## Ba4Ta2O9 (P63/m), +1.2% uniaxial strain along [1-100]
DFT (PBEsol) results
calculated band gap Eg: 4.1 eV